Calculated properties

formula; space group; system; method; remark; result
W3Ta2NbAl2; Pm; -; RPA@r²SCAN; -; formation energy -0.1 eV per atom
Co4Pd3Ir; Immm; -; PBEsol+DMFT; -; "largest lasting moment of a d shell in the paramagnet 1.569 μB; largest instantaneous moment of a d shell 1.879 μB; mass enhancement of the quasiparticles 4.282"
Hf2Fe2Ir2InGa; P-4m2; on the lattice of Hf2Fe2Ir2AlGa; DFT-r2SCAN; -; density of states within about 0.4 eV of the Fermi level 0.281 states/eV per atom
ScNbCoSi2; C2/m; -; DFT-r2SCAN; -; "density 5.663 g/cm³; mean distance to the nearest neighbour 2.409 Å; lattice constant a 9.555 Å; lattice constant b 3.875 Å; lattice constant c 9.160 Å; β of the conventional cell 119.0 °"
Al5Sc3; Cmmm; -; DFT-r2SCAN; -; "density of states within about 0.2 eV of the Fermi level 0.526 states/eV per atom; shear modulus (Hill average) 59.73 GPa; Young's modulus (Hill average) 145.2 GPa; Poisson's ratio (Hill average) 0.215; longitudinal speed of sound in a polycrystal 7.356 km/s; transverse speed of sound in a polycrystal 4.431 km/s"
MgVO3; Cmcm; -; HSE06+BSE; -; "binding energy of the lowest direct exciton 3.277 eV; energy of the lowest bright exciton 2.683 eV"
MnFe6Co; Pmm2; -; PET-OMat-S (machine-learned potential); -; formation energy 0.0 eV per atom
Cs2RbBiF6; Fm-3m; -; PET-MAD-S 1.6 (machine-learned potential); -; formation energy -2.9 eV per atom
Ga4TiO8; C2/m; at 4 GPa; DFT-r2SCAN; -; volume 11 Å³ per atom
MnGeO2; Cmc2_1; (010)-plane biaxial strain: +2%; mBJ; -; magnetic moment 0.0 μB per atom
Cu8Ru; I4/mmm; -; DFT-r2SCAN; -; "elastic constant C33 204.2 GPa; elastic constant C44 89.92 GPa; Poisson's ratio (Hill average) 0.368; longitudinal speed of sound in a polycrystal 5.054 km/s; transverse speed of sound in a polycrystal 2.307 km/s; elastic Debye temperature 340.4 K"
Rb4NaAgLi2Te4; I-42m; -; PET-OMat-S (machine-learned potential); -; "elastic constant C44 7.86 GPa; Poisson's ratio (Hill average) 0.278; longitudinal speed of sound in a polycrystal 2.767 km/s; transverse speed of sound in a polycrystal 1.535 km/s; elastic Debye temperature 156.2 K"
ZnGa2S2TeSe; P1; uniaxial [001] strain of +1.6%, laterally clamped; DFT-HSE06; -; "mean distance to the nearest neighbour 2.381 Å; shortest distance from Ga to its first shell of neighbours 2.314 Å; longest distance from Ga to its first shell of neighbours 2.604 Å"
RbHf2Cl6; P-31m; -; v2-sregTM; -; density of states within about 0.2 eV of the Fermi level 0.914 states/eV per atom
Y3In4Al2; C2/m; -; DFT-PBEsol; without LO-TO splitting; highest zone-center phonon 287 cm⁻¹
MnFe3Co2Ni2; Amm2; at 5 GPa; DFT-PBEsol; doubtful; "lattice constant a 2.441 Å; lattice constant b 9.768 Å; lattice constant c 6.957 Å; density 9.163 g/cm³; mean distance to the nearest neighbour 2.409 Å; shortest distance from Fe to its first shell of neighbours 2.432 Å"